First-principles data

At the RPBE//rev-vdW-DF2 level, CHOH adsorbed on Si-terminated ZrSi2(021) (axes c < a < b) (remark: the same calculation in rev-vdW-DF2 missed its lab check) shows an energy of formation from CH4(g), H2O(g) and H2(g) of 2.03 eV.
According to PBEsol (partly with r2SCAN force constants) + T-matrix and Boltzmann transport, Ga(Sn) in tetragonal rutile SnO2 (charge state -1, free-carrier scattering neglected, directionally averaged) (remark: the same calculation in r2SCAN missed its lab check on dopants that give free carriers; the defect's scattering is probably a little low) has a kL (300 K, defect conc. 1e17 cm⁻³) of 38.4 W/m·K, a kL (300 K, defect conc. 1e18 cm⁻³) of 38.3 W/m·K, a phononic thermal conductivity at 300 K with 1 × 10¹⁹ defects per cubic centimetre of 38.0 W/m·K, a lattice contribution to the thermal conductivity at 300 K with 1 × 10²⁰ defects per cm³ of 35.2 W/m·K and a kL (300 K, defect conc. 1e21 cm⁻³) of 23.3 W/m·K.
According to r2SCAN with spin–orbit coupling, NiTe [R-3m] (r2SCAN structure) (remark: without dispersion, so weakly bound layers or chains may lie too far apart) has a ρ₀λ product along a (constant mean free path approximation) of 10.2 ×10⁻¹⁶ Ω m², a ρλ along the c axis at constant λ of 16.8 ×10⁻¹⁶ Ω m² and a ρλ (constant λ, from direction-averaged σ) of 11.7 ×10⁻¹⁶ Ω m².
At the ωB97X-D3(BJ) level, the transition state of the gas-phase oxidative addition Rh(acac) + N2H4 → Rh(acac)(NH2)2 (triplet path; acac: acetylacetonate) shows a N···N distance (breaking bond) of 1.82 Å, a Mayer bond index of the cleaving N–N bond of 0.66, a Rh-N distance (shorter forming bond) of 1.99 Å, a Rh-N Mayer bond order (shorter forming bond) of 0.65, a Rh-N distance (longer forming bond) of 2.11 Å and a Rh-N Mayer bond order (longer forming bond) of 0.58.
At the BEEF-vdW on rescaled rev-vdW-DF2 geometries level, O in place of one Si atom 4.4 Å below the Co/Si-terminated CoSi(100) surface (O relaxes off the site) (remark: the same calculation in rev-vdW-DF2 missed its lab check on pure metals; the clean slab may be magnetic) shows a ΔE for host + H2O(g) → host with O replacing one Si + H2(g) + Si(s) of 4.13 eV.
According to DFT (r2SCAN), Re(Si) in α-quartz SiO2 [P3_221] has a shortest Re–O separation, defect charge -1 of 1.93 Å, a displacement of Re from the lattice site in charge state -1 of 0.19 Å, a shortest Re–O separation, defect charge -2 of 1.85 Å and a displacement of Re from the lattice site in charge state -2 of 0.71 Å.
According to r2SCAN ΔSCF on r2SCAN+rVV10 geometries, an O atom (in C10H10Co2O4; bonded to C; O-C 1.15 Å; one of 2 alike) of reacted dicobalt hexacarbonyl tert-butylacetylene (split into C10H10Co2O4 (on Ir), CO (on Ir and O) and CO2 (with O from the slab, with no bond to the surface)) on O-covered Ir(111) (0.25 ML, fcc sites, 2×2) (adsorbate coverage of 0.98 per nm²) (remark: not checked against measurements; other products may be lower) has a core-level O 1s binding-energy shift (relative to O bonded to C in gaseous CCTBA, after adding the adsorbate-free surface's work function) of -1.81 eV, an initial-state part of the O 1s shift (relative to O bonded to C in gaseous CCTBA, after adding the adsorbate-free surface's work function) of 0.46 eV and a final-state (screening) part of the O 1s shift (relative to O bonded to C in gaseous CCTBA, after adding the adsorbate-free surface's work function) of -2.27 eV.
According to HSE06 on r2SCAN geometries, a Zn atom (bonded to 4 O; 2.68 Å from the defect) at an O vacancy holding two H (charge +2; as one H on metal and a hydroxyl; the missing O was bonded to 2 In and 2 Zn; nearest metals Zn at 1.8 Å, In at 2.1 Å, In at 2.4 Å, Zn at 3.0 Å and Ga at 3.4 Å) in amorphous phase of In-Ga-Zn-O with 1:1:2 cation stoichiometry (remark: such values missed their lab check; a learned potential made the glass) has a nuclear quadrupole coupling constant C_Q of ⁶⁷Zn of 21.0 MHz.